First-principles data

cubic V3W (space group Fm-3m)
functional: DFT-LDA
average DOS within approximately ±0.4 eV of the Fermi level: 1.364 states/eV per atom

LaIr4Ge6, (001)-oriented slab, about 9 Å thick, orientation given in the ordered crystal's axes, with lead in place of the outermost germanium
functional: DFT (PBEsol)
average nearest-neighbor distance ⟨dNN⟩: 2.557 Å
out-of-plane distance between the outermost atoms: 9.053 Å
distance from a substituted site to the nearest host atom in the film: 2.870 Å